First-principles data

Ba2MgAg4In3 (P-4m2); r2SCAN; cell volume per atom 26.9 Å^3/atom
SrAu3 (Pnma); r2SCAN; interband ε_2 averaged over 800–2500 nm 28
Li2PbMgCl6 (R3); HSE06; theoretical band gap 5.16 eV
Cu7Ag (Pmmm); r2SCAN; imaginary dielectric function ε_2 (interband only) at 0.5 eV 16; imaginary dielectric function ε_2 (interband only) at 0.75 eV 4.0; imaginary dielectric function ε_2 (interband only) at 1 eV 1.6; imaginary dielectric function ε_2 (interband only) at 1.25 eV 0.77; imaginary dielectric function ε_2 (interband only) at 1.5 eV 0.48; imaginary dielectric function ε_2 (interband only) at 2 eV 6.9
YScB12 (P4/mmm); r2SCAN; cell volume per atom 9.7 Å^3/atom
Mg3TiPd4 (P4/mmm); r2SCAN; intensity reflection coefficient at 450 nm 50 %; intensity reflection coefficient at 550 nm 58 %; intensity reflection coefficient at 633 nm 63 %; intensity reflection coefficient at 650 nm 64 %
Li4NpS5 (I4/m); r2SCAN; ΔE to next VB (same spin) 0.00 eV
V2CoNi (P4/mmm); r2SCAN; reflectance dip wavelength 430 nm; reflectivity at the dip wavelength 58 %